formula, symmetry, system, theory, remark, result, expt.
ordered Cu2ZnSi0.5Ge0.5S4, "C2, no. 5", -, sX-LDA, -, effective mass of electrons 0.27 m0, -
CuBC4N4, "P-43m, no. 215", -, BLYP, -, calculated largest energy gap near the Fermi level 3.434 eV; calculated energy gap between occupied and unoccupied states 3.434 eV, -
trigonal Li2ZrF6, -, "(11-20) surface, 10.0 Å film", PBEsol, -, E_vac − E_VBM 8.2 eV, -
Ca2Sn2AsP, -, "(110) film, about 12 Å thick, with Ba for the outermost Ca", r2SCAN, -, density of electronic states g(E) within roughly 0.2 eV on either side of the Fermi level 0.251 states/eV per atom, -
Mg4AlSn, "P4/mmm, no. 123", "(101) surface, 15.4 Å film", MS-B86bl, doubtful: it includes the strain energy of another functional's geometry, surface formation energy 0.5 J m-2, -
PtAg2Cu4, "R3m, no. 160", "(11-20) surface, 5.4 Å film", HSE06, -, vacuum work function 4.4 eV, -
Y4TaN5, "I4, no. 79", -, PBEsol, -, density of electronic states g(E) within roughly 0.2 eV on either side of the Fermi level 0.230 states/eV per atom; GH 132.2 GPa; Hill-averaged Young's modulus 315.6 GPa; single-crystal elastic constant C11 404.2 GPa; single-crystal elastic constant C12 99.00 GPa; single-crystal elastic constant C13 75.25 GPa, -
VNi2Al, P4/mmm, "Cu substituting for Ni, 1 in 16", r2SCAN, -, lattice parameter a 2.654 Å; lattice constant c 6.678 Å; average distance from the dopant site to its 12 nearest neighbors 2.578 Å; per-atom volume change ΔV/V0 0.497 %, -
Ba3V2O8, "R-3m, no. 166", "Te at the vanadium position (Te_V), 25% Te", r2SCAN, -, lattice parameter a 5.869 Å; lattice constant c 21.23 Å; average distance from the dopant site to its 4 nearest neighbors 1.902 Å; per-atom volume change ΔV/V0 3.408 %, -
In10N2As3PSb4, "Pm, no. 6", -, PBEsol, -, "density of electronic states g(E) within roughly 0.4 eV on either side of the Fermi level 0.129 states/eV per atom; E_mix (ref. In5NP2Sb2 and In5NAs2Sb2, both R3m) 0.151 meV atom⁻¹", -
BaSr2CrF8, P-1, "(110) surface, 3.5 Å film", r2SCAN, -, electron affinity 2.1 eV, -
Ru2PtCuAl2, "P4/mmm, no. 123", "(110) surface, 8.5 Å film", GAM, doubtful: it includes the strain energy of another functional's geometry, surface formation energy 2.1 J m-2, -
La2GeI2, "R-3m, no. 166", "sheet, 1 layer", r2SCAN+D3(BJ), doubtful, hole conductivity effective mass (directional harmonic mean) 0.433 m0, -
W2B3, "Imm2, no. 44", -, r2SCAN, -, formation energy -0.3 eV per atom, -
TaW5Mo6, "Immm, no. 71", "(001) surface, 13.4 Å film", r2SCAN+SOC, doubtful: it includes the strain energy of another functional's geometry, surface formation energy 3.3 J m-2, -
Mg3Al2GeO8, "Cm, no. 8", "neutral O vacancy (VO) (site 6 of 8), 28-atom cell, from the pure elements", SOGGA, -, formation energy 6.5 eV, -
Fe2Ni3Cu, "P4/mmm, no. 123", -, EAM (force field), -, single-crystal elastic constant C44 102.1 GPa; Poisson's ratio νH in the Hill approximation 0.311; longitudinal wave velocity of the polycrystalline aggregate 5.062 km s⁻¹; isotropic aggregate VS 2.649 km s⁻¹; Debye temperature ΘD from the average sound velocity 392.5 K, -
Ta2WAl, P4/mmm, -, PBEsol, -, formation energy -0.1 eV per atom, -
YZr2Zn, "P4mm, no. 99", "(110) surface, 4.6 Å film", r2SCAN, -, surface formation energy 1.3 J m-2, -
Fe5PtPd4, P4/mmm, "Li substituting for Pd (site 1 of 2), 12.5% Li", EV93, -, density of electronic states g(E) within roughly 0.4 eV on either side of the Fermi level 0.695 states/eV per atom; spin polarisation near the Fermi level -58.00 %; cell spin magnetic moment 32.09 μ_B; maximum site-projected spin moment 2.982 μ_B, -
hP12-WB2, "P63/mmc, no. 194", "Bi at the W position (BiW), 1 in 16", r2SCAN, -, substitution energy E_sub 7.9 eV, -
L12 VPd3, -, "(111) surface, 8.9 Å film", r2SCAN+rVV10, -, density of electronic states g(E) within roughly 0.2 eV on either side of the Fermi level 0.865 states/eV per atom; spin polarisation near the Fermi level 44.87 %; maximum site-projected spin moment 2.079 μ_B, -
BeZn3S4, "P-43m, no. 215", "neutral S vacancy (VS), 32-atom cell", PBEsol, -, calculated largest energy gap near the Fermi level 2.717 eV; calculated energy gap between occupied and unoccupied states 2.717 eV, -
cubic Hf3N4, "I-43d, no. 220", -, vdW-DF-C09, -, calculated largest energy gap near the Fermi level 0.927 eV; calculated energy gap between occupied and unoccupied states 0.927 eV, band gap 1.8 eV (cubic (c-Hf3N4))